Relaxed structures from a DFT study of In on Ge's site in Ge4SeS3 (P-1)

They can include metastable forms and reference structures, such as a clean host or a free molecule. Learned potentials proposed many of the starting structures, and made any amorphous part.

A periodic cell (Ge71InS54Se18, charge +1), relaxed in r2SCAN+rVV10:
144
Lattice="6.8548 8.5378 -10.6638 6.9353 8.5062 10.6651 10.3842 -8.4173 -10.6642" pbc="T T T"
Ge 14.578 1.159 -17.369
Ge 14.292 -0.898 -14.568
Ge 13.081 4.756 -14.638
Ge 18.845 4.768 -14.61
Ge 16.48 1.823 -14.549
Se 13.207 2.227 -14.42
S 15.454 5.109 -14.335
S 21.222 5.143 -14.33
S 16.577 -0.505 -13.972
S 13.679 -0.54 -12.255
S 10.308 2.23 -12.252
S 12.597 5.053 -12.261
S 18.354 5.094 -12.25
S 11.476 -3.406 -12.24
S 16.011 2.326 -12.236
Ge 11.315 -0.975 -11.966
Ge 10.207 4.654 -11.966
Ge 15.947 4.739 -11.97
Ge 13.625 1.885 -11.939
Ge 12.54 7.465 -11.899
Ge 18.306 7.506 -11.906
Ge 10.502 -7.346 -9.4
Ge 12.862 -4.542 -9.383
Ge 9.311 -1.667 -9.442
Ge 15.064 -1.487 -9.445
Ge 11.608 1.166 -9.361
Ge 17.263 1.169 -9.395
Ge 8.141 3.974 -9.395
Ge 13.878 4.025 -9.421
Ge 19.724 4.001 -9.433
Ge 16.221 6.814 -9.373
Ge 10.459 6.79 -9.339
Ge 22.024 6.842 -9.346
S 12.788 -2.057 -9.152
S 10.472 -4.918 -9.078
S 9.235 0.748 -9.06
S 17.303 3.519 -9.139
S 11.51 3.584 -9.068
S 8.072 6.389 -9.061
S 13.831 6.432 -9.057
S 19.633 6.414 -9.079
S 10.353 9.213 -9.058
S 16.14 9.223 -9.057
S 21.913 9.265 -9.074
S 14.929 0.849 -9.014
S 7.598 -4.967 -6.999
Se 9.851 -2.083 -6.964
S 6.388 0.691 -6.984
S 12.125 0.734 -6.985
S 5.219 6.341 -6.981
S 16.78 6.349 -7.025
S 10.977 6.385 -6.978
Se 8.605 3.578 -6.904
Se 14.372 3.638 -6.92
Se 7.439 9.222 -6.899
Se 13.213 9.267 -6.912
Se 18.997 9.259 -6.925
Ge 9.975 -4.613 -6.707
Ge 6.557 -1.711 -6.69
Ge 12.339 -1.663 -6.724
Ge 8.758 1.052 -6.68
Ge 5.353 3.936 -6.696
Ge 11.111 3.982 -6.693
Ge 16.891 3.958 -6.718
Ge 7.597 6.688 -6.693
Ge 13.348 6.741 -6.678
Ge 19.149 6.728 -6.706
Ge 9.949 9.617 -6.693
Ge 15.73 9.623 -6.684
Ge 14.463 1.133 -6.594
Ge 8.466 -1.028 -3.955
Ge 10.815 1.889 -3.951
Ge 15.409 7.563 -3.961
Ge 17.632 10.331 -3.96
Ge 14.247 13.218 -3.953
Ge 14.22 -0.992 -3.939
Ge 5.052 1.861 -3.95
Ge 16.589 1.932 -3.95
Ge 7.26 4.639 -3.874
Ge 13.047 4.659 -3.941
Ge 18.83 4.691 -3.93
Ge 9.613 7.558 -3.873
Ge 11.867 10.307 -3.929
Se 16.737 -0.603 -3.772
Se 5.198 -0.665 -3.722
Se 10.976 -0.638 -3.733
S 13.191 2.251 -3.662
S 18.96 2.279 -3.658
Se 4.019 4.986 -3.683
Se 9.769 5.029 -3.682
Se 15.558 5.036 -3.729
S 17.776 7.929 -3.667
Se 8.605 10.658 -3.68
Se 14.378 10.693 -3.719
S 16.62 13.574 -3.656
S 7.418 2.221 -3.644
S 12 7.909 -3.636
S 2.271 -0.659 -1.58
S 8.059 -0.643 -1.587
S 13.83 -0.592 -1.581
S 4.534 2.148 -1.572
S 10.339 2.194 -1.578
S 16.105 2.227 -1.587
S 12.656 5.056 -1.57
S 14.935 7.884 -1.591
S 11.482 10.742 -1.557
S 13.755 13.542 -1.589
S 6.863 4.853 -1.473
S 9.298 7.904 -1.467
Ge 2.148 1.756 -1.302
Ge 7.951 1.775 -1.287
Ge 13.72 1.829 -1.302
Ge 12.554 7.483 -1.28
Ge 11.368 13.161 -1.306
Ge 13.686 15.955 -1.271
Ge 4.49 4.533 -1.212
Ge 10.291 4.604 -1.219
Ge 16.044 4.647 -1.242
Ge 9.133 10.295 -1.206
Ge 14.871 10.299 -1.234
In 6.885 7.331 -0.804
Ge 5.88 1.084 1.261
Ge 11.667 1.123 1.256
Ge 8.254 3.823 1.313
Ge 14.003 3.953 1.313
Ge 10.593 6.774 1.25
Ge 12.834 9.622 1.318
S 5.851 3.501 1.612
S 11.614 3.543 1.611
S 8.216 6.266 1.585
S 13.889 6.38 1.605
S 10.452 9.19 1.608
S 12.698 12.043 1.604
S 7.554 9.142 3.527
Se 5.226 6.376 3.605
S 2.969 3.491 3.652
S 8.754 3.488 3.679
Se 10.989 6.383 3.748
Se 9.772 12.038 3.728
Ge 7.715 6.757 3.926
Ge 9.929 9.52 3.944
Ge 5.336 3.836 3.952
Ge 11.131 3.851 3.978
Ge 9.627 7.442 6.724

A periodic cell (Ge71InS54Se18, atomic moments summing to 0.7 μB), relaxed in r2SCAN+rVV10:
144
Lattice="6.8548 8.5378 -10.6638 6.9353 8.5062 10.6651 10.3842 -8.4173 -10.6642" pbc="T T T"
Ge 14.564 1.168 -17.38
Ge 14.256 -0.908 -14.653
Ge 16.487 1.856 -14.638
Ge 13.091 4.743 -14.639
Ge 18.858 4.767 -14.63
Se 13.228 2.215 -14.416
S 16.581 -0.511 -14.288
S 15.46 5.106 -14.338
S 21.23 5.145 -14.336
S 11.477 -3.416 -12.254
S 13.746 -0.577 -12.284
S 10.316 2.228 -12.26
S 16.064 2.271 -12.271
S 12.594 5.046 -12.268
S 18.359 5.088 -12.265
Ge 11.366 -0.99 -11.976
Ge 10.208 4.649 -11.973
Ge 15.967 4.692 -11.974
Ge 13.687 1.838 -11.933
Ge 12.541 7.461 -11.911
Ge 18.301 7.502 -11.916
Ge 10.494 -7.337 -9.425
Ge 12.829 -4.515 -9.38
Ge 9.323 -1.676 -9.434
Ge 15.091 -1.589 -9.449
Ge 11.637 1.146 -9.365
Ge 17.361 1.164 -9.392
Ge 8.135 3.975 -9.411
Ge 13.897 4.007 -9.422
Ge 19.686 4.024 -9.435
Ge 10.461 6.791 -9.357
Ge 16.232 6.816 -9.373
Ge 22.014 6.849 -9.365
S 10.439 -4.917 -9.085
S 12.728 -2.076 -9.116
S 9.254 0.741 -9.074
S 14.995 0.796 -9.054
S 11.524 3.566 -9.08
S 17.297 3.58 -9.112
S 8.075 6.389 -9.065
S 13.844 6.421 -9.073
S 19.625 6.442 -9.083
S 10.356 9.214 -9.075
S 16.131 9.235 -9.077
S 21.906 9.273 -9.083
S 7.58 -4.964 -7.009
S 6.397 0.686 -7
S 12.154 0.721 -7.002
S 5.204 6.342 -7.003
S 10.977 6.372 -6.998
S 16.758 6.385 -7.016
Se 9.806 -2.077 -6.944
Se 8.615 3.582 -6.925
Se 14.386 3.617 -6.933
Se 7.437 9.231 -6.931
Se 13.216 9.256 -6.93
Se 18.99 9.275 -6.94
Ge 9.955 -4.606 -6.711
Ge 6.541 -1.717 -6.709
Ge 12.312 -1.684 -6.734
Ge 8.766 1.055 -6.701
Ge 14.514 1.097 -6.67
Ge 5.346 3.939 -6.709
Ge 11.122 3.971 -6.708
Ge 16.899 3.986 -6.727
Ge 7.576 6.702 -6.693
Ge 13.349 6.73 -6.7
Ge 19.131 6.747 -6.711
Ge 9.946 9.623 -6.707
Ge 15.727 9.634 -6.705
Ge 8.461 -1.031 -3.958
Ge 14.227 -0.991 -3.957
Ge 5.06 1.843 -3.971
Ge 10.817 1.893 -3.957
Ge 16.594 1.924 -3.964
Ge 15.413 7.57 -3.965
Ge 11.89 10.305 -3.952
Ge 17.653 10.324 -3.965
Ge 14.25 13.222 -3.962
Ge 7.263 4.616 -3.894
Ge 13.047 4.661 -3.946
Ge 18.841 4.682 -3.949
Ge 9.645 7.564 -3.901
Se 5.198 -0.682 -3.735
Se 10.97 -0.635 -3.739
S 7.429 2.197 -3.671
S 13.19 2.255 -3.663
S 18.964 2.274 -3.666
Se 4.027 4.976 -3.725
Se 9.777 5.027 -3.708
Se 15.56 5.043 -3.739
S 12.036 7.904 -3.667
S 17.783 7.924 -3.673
Se 8.62 10.661 -3.728
Se 14.397 10.698 -3.735
S 16.621 13.577 -3.666
S 2.275 -0.661 -1.586
S 8.057 -0.64 -1.591
S 13.823 -0.589 -1.591
S 4.542 2.135 -1.598
S 10.327 2.202 -1.589
S 16.102 2.233 -1.597
S 12.642 5.063 -1.58
S 14.939 7.886 -1.596
S 11.495 10.737 -1.584
S 13.754 13.541 -1.595
S 6.863 4.88 -1.525
S 9.288 7.897 -1.528
Ge 2.16 1.756 -1.31
Ge 7.936 1.788 -1.306
Ge 13.715 1.833 -1.306
Ge 16.04 4.651 -1.251
Ge 12.544 7.491 -1.305
Ge 11.368 13.15 -1.312
Ge 13.692 15.953 -1.256
Ge 4.506 4.533 -1.241
Ge 10.269 4.62 -1.238
Ge 9.138 10.276 -1.243
Ge 14.877 10.299 -1.246
In 6.755 7.456 -1.05
Ge 5.878 1.106 1.247
Ge 11.651 1.137 1.24
Ge 10.53 6.782 1.245
Ge 8.226 3.888 1.305
Ge 13.985 3.962 1.302
Ge 12.816 9.616 1.304
S 5.829 3.519 1.603
S 11.597 3.554 1.598
S 8.163 6.31 1.592
S 13.888 6.385 1.588
S 10.433 9.204 1.599
S 12.695 12.038 1.59
S 2.96 3.493 3.65
S 7.554 9.144 3.606
S 8.745 3.499 3.666
Se 5.203 6.372 3.68
Se 10.969 6.388 3.739
Se 9.772 12.047 3.721
Ge 7.703 6.751 3.947
Ge 5.33 3.842 3.96
Ge 11.118 3.86 3.971
Ge 9.923 9.523 3.952
Ge 9.626 7.442 6.712
Se 6.355 7.812 6.916

A periodic cell (Ge31InS24Se8, charge +1), relaxed in HSE06:
64
Lattice="2.3529 -11.3034 -0.0003 -11.5463 -0.0593 -0.0006 -3.515 2.8268 -10.6645" pbc="T T T"
Ge -12.531 -7.468 -9.456
Ge -6.861 -7.241 -9.454
Ge -10.308 -4.609 -9.369
Ge -4.696 -4.61 -9.397
Ge -13.752 -1.859 -9.443
Ge -8.071 -1.769 -9.446
Ge -5.662 0.941 -9.389
Ge -11.4 0.98 -9.402
S -9.119 -7.846 -9.153
S -4.624 -2.268 -9.151
S -3.335 -7.932 -9.095
S -12.67 -5.058 -9.059
S -10.438 -2.194 -9.074
S -13.802 0.574 -9.121
S -8.07 0.64 -9.083
S -7.022 -4.917 -9.016
S -4.009 -5.037 -7.159
Se -6.313 -7.791 -7.083
Se -0.498 -7.82 -6.961
S -9.81 -5.03 -7.002
S -10.93 0.63 -7.041
S -5.101 0.593 -7.05
Se -7.556 -2.105 -6.942
Se -1.777 -2.133 -6.937
Ge -3.821 -7.41 -6.752
Ge -2.714 0.949 -6.765
Ge -9.559 -7.423 -6.731
Ge -1.639 -4.658 -6.725
Ge -10.807 -1.773 -6.708
Ge -5.028 -1.802 -6.731
Ge -8.559 0.974 -6.742
Ge -7.476 -4.608 -6.597
Ge -11.123 -3.89 -3.957
Ge -5.331 -3.838 -3.968
Ge -8.87 -1.095 -3.957
Ge -9.987 -9.519 -3.892
Ge -4.068 -9.506 -3.935
Ge -1.919 -6.797 -3.893
Ge -7.751 -6.749 -3.949
Ge -3.107 -1.088 -3.904
Se -5.225 -6.372 -3.818
S -7.608 -9.137 -3.664
Se -10.961 -6.419 -3.708
S -8.747 -3.502 -3.676
S -2.961 -3.501 -3.661
Se -12.144 -0.745 -3.72
Se -6.348 -0.729 -3.72
S -1.8 -9.116 -3.3
S -4.709 -9.127 -1.651
S -8.088 -6.305 -1.588
S -2.373 -6.284 -1.594
S -5.836 -3.535 -1.597
S -0.038 -3.495 -1.603
S -9.266 -0.674 -1.606
S 1.28 -9.085 -1.486
S -3.489 -0.851 -1.503
Ge -7.057 -9.555 -1.318
Ge -4.75 -6.712 -1.337
Ge -8.22 -3.896 -1.332
Ge -2.443 -3.876 -1.31
Ge -11.616 -1.148 -1.254
Ge -10.435 -6.758 -1.231
Ge -5.86 -1.147 -1.249
In -1.11 -9.695 -0.823

A periodic cell (Ge31InS24Se8, charge -1), relaxed in HSE06:
64
Lattice="2.3529 -11.3034 -0.0003 -11.5463 -0.0593 -0.0006 -3.515 2.8268 -10.6645" pbc="T T T"
Ge -6.886 -7.413 -9.465
Ge -1.065 -7.399 -9.425
Ge -10.305 -4.635 -9.366
Ge -4.52 -4.593 -9.383
Ge -8.036 -1.78 -9.414
Ge -2.301 -1.715 -9.42
Ge -11.513 1.043 -9.367
Ge -5.682 1.01 -9.355
S -9.287 -7.86 -9.055
S -12.685 -5.034 -9.07
S -6.899 -5.009 -9.086
S -10.408 -2.216 -9.073
S -4.665 -2.134 -9.069
S -8.08 0.629 -9.063
S -3.423 -7.873 -9.044
S -13.889 0.631 -9.042
Se -6.338 -7.794 -6.957
S -9.754 -5.039 -7.021
S -3.986 -5.027 -7.003
S -10.947 0.623 -7.028
S -5.187 0.647 -6.994
Se -0.605 -7.738 -6.929
Se -7.539 -2.157 -6.931
Se -1.779 -2.103 -6.938
Ge -9.638 -7.437 -6.701
Ge -3.828 -7.417 -6.689
Ge -7.387 -4.681 -6.722
Ge -1.628 -4.633 -6.7
Ge -10.816 -1.77 -6.716
Ge -5.026 -1.751 -6.71
Ge -8.578 0.989 -6.706
Ge -2.828 1.04 -6.66
Ge -4.136 -9.512 -3.994
Ge -7.653 -6.792 -3.994
Ge -1.921 -6.763 -4.003
Ge -11.103 -3.902 -3.951
Ge -5.298 -3.892 -3.995
Ge -9.899 -9.51 -3.903
Ge -8.862 -1.115 -3.945
Ge -3.119 -1.105 -3.906
Se -5.149 -6.415 -3.751
S -7.502 -9.182 -3.706
S -1.814 -9.123 -3.749
Se -10.944 -6.422 -3.737
S -8.736 -3.515 -3.656
S -2.941 -3.524 -3.703
Se -12.141 -0.749 -3.746
Se -6.35 -0.749 -3.748
S -4.623 -9.184 -1.604
S 1.338 -9.123 -1.563
S -8.036 -6.33 -1.626
S -2.309 -6.305 -1.627
S -5.799 -3.575 -1.631
S -0.053 -3.474 -1.604
S -3.47 -0.84 -1.575
S -9.28 -0.671 -1.596
Ge -7.025 -9.545 -1.343
Ge -10.376 -6.829 -1.261
Ge -4.658 -6.775 -1.26
Ge -8.173 -3.937 -1.325
Ge -2.449 -3.886 -1.341
Ge -5.798 -1.172 -1.273
Ge -11.651 -1.114 -1.277
In -1.338 -9.459 -1.043

A periodic cell (Ge31InS24Se8, net moment 1 μB), relaxed in HSE06:
64
Lattice="2.3529 -11.3034 -0.0003 -11.5463 -0.0593 -0.0006 -3.515 2.8268 -10.6645" pbc="T T T"
Ge -6.864 -7.361 -9.448
Ge -1.05 -7.401 -9.432
Ge -10.303 -4.631 -9.363
Ge -4.585 -4.613 -9.386
Ge -8.052 -1.777 -9.421
Ge -2.266 -1.743 -9.433
Ge -11.475 1.016 -9.383
Ge -5.687 0.989 -9.364
S -9.211 -7.858 -9.093
S -3.402 -7.892 -9.072
S -12.681 -5.04 -9.066
S -6.95 -4.977 -9.052
S -10.419 -2.215 -9.073
S -4.645 -2.205 -9.101
S -13.864 0.616 -9.075
S -8.085 0.636 -9.071
S -3.991 -5.028 -7.068
Se -6.335 -7.804 -6.996
S -9.776 -5.035 -7.01
S -10.947 0.625 -7.034
S -5.156 0.627 -7.016
Se -0.561 -7.781 -6.943
Se -7.545 -2.142 -6.934
Se -1.778 -2.12 -6.943
Ge -9.605 -7.431 -6.714
Ge -3.831 -7.416 -6.723
Ge -7.42 -4.658 -6.672
Ge -1.625 -4.646 -6.711
Ge -10.815 -1.771 -6.714
Ge -5.03 -1.771 -6.717
Ge -8.577 0.972 -6.716
Ge -2.783 0.995 -6.702
Ge -4.137 -9.511 -4.007
Ge -7.69 -6.773 -3.971
Ge -1.913 -6.752 -3.986
Ge -11.106 -3.883 -3.962
Ge -5.311 -3.862 -3.981
Ge -8.869 -1.111 -3.952
Ge -9.938 -9.504 -3.916
Ge -3.115 -1.102 -3.908
Se -5.176 -6.387 -3.772
S -7.552 -9.164 -3.676
Se -10.945 -6.405 -3.734
S -8.738 -3.51 -3.661
S -2.947 -3.513 -3.667
Se -12.147 -0.735 -3.726
Se -6.354 -0.734 -3.735
S -1.814 -9.116 -3.636
S -4.63 -9.169 -1.646
S -8.059 -6.317 -1.607
S -2.314 -6.325 -1.625
S -5.813 -3.551 -1.612
S -0.036 -3.488 -1.602
S -9.27 -0.674 -1.598
S 1.289 -9.094 -1.539
S -3.494 -0.817 -1.541
Ge -7.012 -9.553 -1.324
Ge -10.404 -6.778 -1.253
Ge -4.678 -6.76 -1.292
Ge -8.189 -3.916 -1.322
Ge -2.425 -3.901 -1.314
Ge -5.841 -1.156 -1.257
Ge -11.631 -1.132 -1.259
In -1.241 -9.548 -1.082

A periodic cell (Ge31InS24Se8, charge +1), relaxed in DD-RSH-CAM:
64
Lattice="2.3529 -11.3034 -0.0003 -11.5463 -0.0593 -0.0006 -3.515 2.8268 -10.6645" pbc="T T T"
Ge -12.534 -7.469 -9.466
Ge -6.869 -7.246 -9.457
Ge -13.754 -1.859 -9.452
Ge -8.072 -1.768 -9.456
Ge -10.306 -4.61 -9.373
Ge -4.696 -4.606 -9.397
Ge -5.66 0.939 -9.393
Ge -11.399 0.979 -9.408
S -9.129 -7.847 -9.15
S -4.629 -2.262 -9.152
S -3.336 -7.933 -9.092
S -12.67 -5.057 -9.062
S -10.441 -2.194 -9.076
S -13.803 0.575 -9.127
S -8.071 0.643 -9.086
S -7.026 -4.916 -9.016
S -4.009 -5.036 -7.155
Se -6.317 -7.79 -7.078
Se -0.501 -7.819 -6.961
S -9.811 -5.032 -6.999
S -10.93 0.629 -7.04
S -5.1 0.597 -7.046
Se -7.558 -2.101 -6.943
Se -1.78 -2.13 -6.936
Ge -2.711 0.948 -6.762
Ge -9.559 -7.425 -6.722
Ge -3.82 -7.411 -6.743
Ge -1.637 -4.66 -6.721
Ge -10.805 -1.774 -6.704
Ge -5.026 -1.8 -6.723
Ge -8.557 0.972 -6.737
Ge -7.476 -4.609 -6.59
Ge -7.754 -6.748 -3.953
Ge -11.125 -3.888 -3.961
Ge -5.332 -3.837 -3.971
Ge -8.872 -1.093 -3.962
Ge -9.987 -9.519 -3.9
Ge -4.069 -9.505 -3.944
Ge -1.92 -6.795 -3.9
Ge -3.107 -1.09 -3.912
Se -5.224 -6.374 -3.819
S -7.607 -9.136 -3.666
Se -10.959 -6.42 -3.707
S -8.747 -3.501 -3.677
S -2.96 -3.504 -3.663
Se -12.139 -0.748 -3.721
Se -6.346 -0.73 -3.719
S -1.798 -9.117 -3.317
S -4.706 -9.129 -1.651
S -8.085 -6.304 -1.584
S -2.37 -6.287 -1.593
S -5.835 -3.537 -1.591
S -0.036 -3.498 -1.599
S -9.264 -0.673 -1.604
S 1.286 -9.088 -1.488
S -3.483 -0.854 -1.507
Ge -7.056 -9.553 -1.313
Ge -4.748 -6.712 -1.33
Ge -8.222 -3.893 -1.326
Ge -2.445 -3.876 -1.306
Ge -10.432 -6.763 -1.222
Ge -11.615 -1.149 -1.245
Ge -5.853 -1.147 -1.24
In -1.116 -9.687 -0.821

A periodic cell (Ge31InS24Se8, charge -1), relaxed in DD-RSH-CAM:
64
Lattice="2.3529 -11.3034 -0.0003 -11.5463 -0.0593 -0.0006 -3.515 2.8268 -10.6645" pbc="T T T"
Ge -6.889 -7.412 -9.474
Ge -1.067 -7.398 -9.435
Ge -10.304 -4.637 -9.371
Ge -4.517 -4.594 -9.385
Ge -8.038 -1.78 -9.423
Ge -2.304 -1.716 -9.429
Ge -11.511 1.042 -9.373
Ge -5.68 1.007 -9.361
S -9.29 -7.86 -9.056
S -12.688 -5.032 -9.075
S -6.899 -5.006 -9.089
S -10.41 -2.216 -9.076
S -4.669 -2.135 -9.072
S -8.081 0.631 -9.068
S -3.427 -7.874 -9.048
S -13.89 0.632 -9.048
Se -6.34 -7.79 -6.958
S -9.754 -5.039 -7.02
S -3.986 -5.027 -7
S -10.947 0.623 -7.027
S -5.187 0.647 -6.994
Se -0.609 -7.734 -6.929
Se -7.542 -2.155 -6.931
Se -1.782 -2.101 -6.938
Ge -9.637 -7.438 -6.695
Ge -3.824 -7.419 -6.685
Ge -7.386 -4.683 -6.718
Ge -1.627 -4.634 -6.696
Ge -10.814 -1.771 -6.713
Ge -5.025 -1.752 -6.707
Ge -8.576 0.989 -6.704
Ge -2.826 1.039 -6.657
Ge -4.139 -9.511 -3.997
Ge -7.656 -6.791 -3.999
Ge -1.922 -6.761 -4.009
Ge -11.105 -3.9 -3.954
Ge -5.3 -3.89 -3.999
Ge -9.9 -9.509 -3.907
Ge -8.865 -1.114 -3.95
Ge -3.12 -1.104 -3.912
S -7.503 -9.183 -3.708
S -1.814 -9.124 -3.75
Se -10.941 -6.424 -3.737
Se -5.147 -6.417 -3.748
S -8.737 -3.515 -3.656
S -2.941 -3.524 -3.704
Se -12.137 -0.751 -3.747
Se -6.347 -0.752 -3.749
S -4.62 -9.186 -1.598
S 1.338 -9.125 -1.56
S -8.034 -6.329 -1.623
S -2.305 -6.305 -1.625
S -5.798 -3.577 -1.625
S -0.051 -3.475 -1.598
S -3.466 -0.84 -1.573
S -9.277 -0.67 -1.593
Ge -7.026 -9.543 -1.337
Ge -10.374 -6.828 -1.252
Ge -8.175 -3.934 -1.318
Ge -2.45 -3.884 -1.334
Ge -5.796 -1.172 -1.264
Ge -11.649 -1.114 -1.267
Ge -4.656 -6.775 -1.248
In -1.335 -9.46 -1.042

A periodic cell (Ge31InS24Se8, net moment 1 μB), relaxed in DD-RSH-CAM:
64
Lattice="2.3529 -11.3034 -0.0003 -11.5463 -0.0593 -0.0006 -3.515 2.8268 -10.6645" pbc="T T T"
Ge -6.869 -7.362 -9.455
Ge -1.052 -7.401 -9.442
Ge -10.3 -4.633 -9.368
Ge -4.584 -4.612 -9.388
Ge -8.054 -1.777 -9.429
Ge -2.268 -1.744 -9.442
Ge -11.473 1.015 -9.389
Ge -5.686 0.986 -9.369
S -9.217 -7.858 -9.095
S -3.404 -7.894 -9.073
S -12.681 -5.039 -9.07
S -6.951 -4.975 -9.056
S -10.422 -2.215 -9.076
S -4.649 -2.202 -9.105
S -13.864 0.617 -9.08
S -8.086 0.637 -9.074
S -3.991 -5.03 -7.066
Se -6.335 -7.802 -6.997
S -9.776 -5.036 -7.008
S -10.946 0.624 -7.034
S -5.155 0.627 -7.015
Se -0.562 -7.778 -6.944
Se -7.547 -2.14 -6.935
Se -1.781 -2.119 -6.943
Ge -9.602 -7.433 -6.708
Ge -3.826 -7.418 -6.716
Ge -7.418 -4.66 -6.668
Ge -1.624 -4.647 -6.708
Ge -10.813 -1.773 -6.71
Ge -5.027 -1.772 -6.712
Ge -8.575 0.971 -6.713
Ge -2.78 0.994 -6.7
Ge -4.137 -9.509 -4.011
Ge -7.694 -6.771 -3.975
Ge -1.915 -6.751 -3.991
Ge -11.108 -3.881 -3.965
Ge -5.313 -3.86 -3.984
Ge -8.872 -1.109 -3.957
Ge -9.938 -9.503 -3.92
Ge -3.116 -1.103 -3.914
Se -5.175 -6.39 -3.771
S -7.551 -9.164 -3.679
Se -10.942 -6.406 -3.734
S -8.739 -3.51 -3.662
S -2.947 -3.514 -3.67
Se -12.145 -0.737 -3.726
Se -6.353 -0.736 -3.734
S -1.812 -9.115 -3.64
S -4.63 -9.17 -1.644
S -8.056 -6.317 -1.603
S -2.311 -6.325 -1.623
S -5.812 -3.552 -1.606
S -0.035 -3.491 -1.597
S -9.266 -0.673 -1.595
S 1.291 -9.098 -1.538
S -3.487 -0.817 -1.542
Ge -7.014 -9.551 -1.318
Ge -4.676 -6.759 -1.283
Ge -8.191 -3.914 -1.316
Ge -2.427 -3.899 -1.309
Ge -11.629 -1.133 -1.251
Ge -10.402 -6.781 -1.245
Ge -5.836 -1.155 -1.249
In -1.249 -9.541 -1.069
